Simulation summary

Calculations on ZrSe [P6_3/mmc, #194] with PET-OMat-S (machine-learned potential) yield an elastic constant C44 of 118.3 GPa, a Poisson's ratio (Hill average) of 0.216, a longitudinal speed of sound in a polycrystal of 5.784 km/s, a transverse speed of sound in a polycrystal of 3.482 km/s and an elastic Debye temperature of 422.5 K.
Calculations on V8Hg [I4/mmm, #139] with PET-MAD-S 1.6 (machine-learned potential) yield an elastic constant C44 of 45.53 GPa, a Poisson's ratio (Hill average) of 0.367, a longitudinal speed of sound in a polycrystal of 5.233 km/s, a transverse speed of sound in a polycrystal of 2.399 km/s and an elastic Debye temperature of 332.9 K.
Calculations on Ti2WAl2 [P4/mbm, #127] with PET-MAD-S 1.6 (machine-learned potential) yield an elastic constant C44 of 120.5 GPa and a Poisson's ratio (Hill average) of 0.270.
With PET-OMAD-S (machine-learned potential), we obtain for In3AlSb3P [P3m1, #156] an elastic constant C44 of 19.54 GPa, a Poisson's ratio (Hill average) of 0.298, a Vickers hardness (empirical estimate) of 3.335 GPa, a longitudinal speed of sound in a polycrystal of 3.850 km/s, a transverse speed of sound in a polycrystal of 2.064 km/s and an elastic Debye temperature of 219.1 K.
With SevenNet-0 (machine-learned potential), we obtain for Ti2Ru2Co2ZnAl [P-4m2, #115] an elastic constant C44 of 66.80 GPa, a Poisson's ratio (Hill average) of 0.375, a longitudinal speed of sound in a polycrystal of 5.905 km/s, a transverse speed of sound in a polycrystal of 2.641 km/s and an elastic Debye temperature of 373.8 K.
Calculations on SnCd3STe3 [P3m1, #156] with PET-OMat-S (machine-learned potential) yield an elastic constant C44 of 10.04 GPa, a Poisson's ratio (Hill average) of 0.346, a longitudinal speed of sound in a polycrystal of 2.916 km/s, a transverse speed of sound in a polycrystal of 1.414 km/s and an elastic Debye temperature of 144.3 K.
With PET-OMat-S (machine-learned potential), we obtain for MgSn4Se5 [R-3m, #166] an elastic constant C44 of 35.91 GPa, a Poisson's ratio (Hill average) of 0.298, a longitudinal speed of sound in a polycrystal of 3.776 km/s, a transverse speed of sound in a polycrystal of 2.025 km/s and an elastic Debye temperature of 225.8 K.
With SevenNet-l3i5 (machine-learned potential), we obtain for Ga6P2AsSb3 [P3m1, #156] an elastic constant C44 of 21.45 GPa, a Poisson's ratio (Hill average) of 0.293, a Vickers hardness (empirical estimate) of 3.642 GPa, a longitudinal speed of sound in a polycrystal of 4.062 km/s, a transverse speed of sound in a polycrystal of 2.196 km/s and an elastic Debye temperature of 248.0 K.
Calculations on CsLiO8BrCl [R3m, #160] with MACE-MPA-0+D3(BJ) (machine-learned potential) yield an elastic constant C44 of 6.47 GPa, a Poisson's ratio (Hill average) of 0.352, a longitudinal speed of sound in a polycrystal of 2.764 km/s, a transverse speed of sound in a polycrystal of 1.321 km/s and an elastic Debye temperature of 171.7 K.
With MACE-MPA-0 (machine-learned potential), we obtain for SrPdCuAsSb [P4/nmm] an elastic constant C44 of 26.36 GPa, a Poisson's ratio (Hill average) of 0.338, a longitudinal speed of sound in a polycrystal of 3.648 km/s, a transverse speed of sound in a polycrystal of 1.807 km/s and an elastic Debye temperature of 216.8 K.
Calculations on CaRh3Ge2 [P6/mmm, #191] with HSE yield an elastic constant C44 of 89.38 GPa, a Poisson's ratio (Hill average) of 0.271, a longitudinal speed of sound in a polycrystal of 5.716 km/s, a transverse speed of sound in a polycrystal of 3.203 km/s and an elastic Debye temperature of 412.9 K.
With r²SCAN, we obtain for Mn6FeAlO2 [Fm-3m, #225] an elastic constant C44 of 81.53 GPa, a largest spin moment on one atom of 3.378 μB, a Poisson's ratio (Hill average) of 0.208, a longitudinal speed of sound in a polycrystal of 5.637 km/s, a transverse speed of sound in a polycrystal of 3.423 km/s and an elastic Debye temperature of 485.4 K.
With PET-OMat-S (machine-learned potential), we obtain for PtCu3Al6 [P3m1, #156] an elastic constant C44 of 47.33 GPa, a Poisson's ratio (Hill average) of 0.295, a longitudinal speed of sound in a polycrystal of 5.483 km/s, a transverse speed of sound in a polycrystal of 2.954 km/s and an elastic Debye temperature of 395.4 K.
With SevenNet-l3i5 (machine-learned potential), we obtain for HfCr3Al2C2 [P3m1] an elastic constant C44 of 66.45 GPa, a Poisson's ratio (Hill average) of 0.321, a longitudinal speed of sound in a polycrystal of 6.132 km/s, a transverse speed of sound in a polycrystal of 3.146 km/s and an elastic Debye temperature of 449.6 K.
Calculations on Ti2Al2WRu3 [P4mm, #99] with SevenNet-0 (machine-learned potential) yield an elastic constant C44 of 62.79 GPa, a Poisson's ratio (Hill average) of 0.367, a longitudinal speed of sound in a polycrystal of 5.554 km/s, a transverse speed of sound in a polycrystal of 2.543 km/s and an elastic Debye temperature of 348.5 K.
Calculations on TaW4Mo4 [I4/mmm, #139] with EAM (force field) yield an elastic constant C44 of 127.3 GPa, a Poisson's ratio (Hill average) of 0.298, a longitudinal speed of sound in a polycrystal of 5.445 km/s, a transverse speed of sound in a polycrystal of 2.921 km/s and an elastic Debye temperature of 385.2 K.
Calculations on AgIn6Bi [P4/mmm, #123] with MACE-MPA-0 (machine-learned potential) (remark: doubtful: it relaxed to a cell whose proportions differ from the given one's by over 8%) yield an elastic constant C44 of 5.36 GPa and a Poisson's ratio (Hill average) of 0.448.
With MACE-MPA-0 (machine-learned potential), we obtain for Li2HgSiSe4 [I-42m, #121] an elastic constant C44 of 17.65 GPa, a Poisson's ratio (Hill average) of 0.293, a longitudinal speed of sound in a polycrystal of 3.300 km/s, a transverse speed of sound in a polycrystal of 1.785 km/s and an elastic Debye temperature of 203.6 K.
Calculations on Hf2Ir2Co2InPb [P-4m2, #115] with PET-OMat-S (machine-learned potential) yield an elastic constant C44 of 50.42 GPa, a Poisson's ratio (Hill average) of 0.339, a longitudinal speed of sound in a polycrystal of 3.794 km/s, a transverse speed of sound in a polycrystal of 1.873 km/s and an elastic Debye temperature of 241.9 K.
Calculations on SnPb2Se3 [P-3m1, #164] with MACE-MPA-0 (machine-learned potential) yield an elastic constant C44 of 32.26 GPa, a Poisson's ratio (Hill average) of 0.296, a longitudinal speed of sound in a polycrystal of 3.161 km/s, a transverse speed of sound in a polycrystal of 1.702 km/s and an elastic Debye temperature of 183.3 K.
Calculations on Ti7Ni [I4/mmm, #139] with MEAM (force field) (remark: doubtful: it relaxed to a cell whose proportions differ from the given one's by over 8%) yield an elastic constant C44 of 71.46 GPa, a Poisson's ratio (Hill average) of 0.093, a longitudinal speed of sound in a polycrystal of 6.187 km/s, a transverse speed of sound in a polycrystal of 4.144 km/s and an elastic Debye temperature of 529.0 K.
Calculations on Zr5B4 [R-3m, #166] with MACE-MPA-0 (machine-learned potential) yield an elastic constant C44 of 54.98 GPa, a Poisson's ratio (Hill average) of 0.307, a longitudinal speed of sound in a polycrystal of 5.770 km/s, a transverse speed of sound in a polycrystal of 3.048 km/s and an elastic Debye temperature of 401.9 K.
With PET-OMAD-S (machine-learned potential), we obtain for Nb2MoGa2 [P4/mbm, #127] an elastic constant C44 of 129.8 GPa and a Poisson's ratio (Hill average) of 0.297.
With SevenNet-0 (machine-learned potential), we obtain for Y2RePt3Si4 [P-4m2, #115] an elastic constant C44 of 31.91 GPa, a Poisson's ratio (Hill average) of 0.412, a longitudinal speed of sound in a polycrystal of 4.496 km/s, a transverse speed of sound in a polycrystal of 1.740 km/s and an elastic Debye temperature of 226.9 K.
Calculations on Pt2Rh3Al5 [P4/mmm, #123] with MACE-MPA-0 (machine-learned potential) yield an elastic constant C44 of 88.67 GPa and a Poisson's ratio (Hill average) of 0.393.
Calculations on Cu2MgGeSe4 [I-4, #82] with PET-OMAD-S (machine-learned potential) yield an elastic constant C44 of 31.54 GPa, a Poisson's ratio (Hill average) of 0.335, a longitudinal speed of sound in a polycrystal of 4.277 km/s, a transverse speed of sound in a polycrystal of 2.129 km/s and an elastic Debye temperature of 252.9 K.
Calculations on TiPdNi2Ge2 [P4mm, #99] with PET-OMat-S (machine-learned potential) yield an elastic constant C44 of 49.04 GPa, a Poisson's ratio (Hill average) of 0.354, a longitudinal speed of sound in a polycrystal of 5.149 km/s, a transverse speed of sound in a polycrystal of 2.446 km/s and an elastic Debye temperature of 338.8 K.
With PET-OMat-S (machine-learned potential), we obtain for Lu5IrIn4 [P4/mmm] an elastic constant C44 of 47.78 GPa, a Poisson's ratio (Hill average) of 0.302, a longitudinal speed of sound in a polycrystal of 3.180 km/s, a transverse speed of sound in a polycrystal of 1.693 km/s and an elastic Debye temperature of 195.6 K.
With MACE-MPA-0 (machine-learned potential), we obtain for Ti10Mn8FeMo [I4/mmm, #139] an elastic constant C44 of 48.41 GPa, a Poisson's ratio (Hill average) of 0.327, a longitudinal speed of sound in a polycrystal of 6.165 km/s, a transverse speed of sound in a polycrystal of 3.126 km/s and an elastic Debye temperature of 438.6 K.
With PET-OMat-S (machine-learned potential), we obtain for Au5Pt [P-62m, #189] an elastic constant C44 of 20.01 GPa, a Poisson's ratio (Hill average) of 0.438, a longitudinal speed of sound in a polycrystal of 3.091 km/s, a transverse speed of sound in a polycrystal of 1.026 km/s and an elastic Debye temperature of 133.7 K.
With PET-OMat-S (machine-learned potential), we obtain for Ag3Cu4 [I4/mmm, #139] an elastic constant C44 of 53.03 GPa, a Poisson's ratio (Hill average) of 0.387, a longitudinal speed of sound in a polycrystal of 3.929 km/s, a transverse speed of sound in a polycrystal of 1.690 km/s and an elastic Debye temperature of 233.8 K.
Calculations on CdHgBe2S4 [I-42m, #121] with MACE-MPA-0 (machine-learned potential) yield an elastic constant C44 of 33.54 GPa, a Poisson's ratio (Hill average) of 0.303, a longitudinal speed of sound in a polycrystal of 4.598 km/s, a transverse speed of sound in a polycrystal of 2.446 km/s and an elastic Debye temperature of 300.8 K.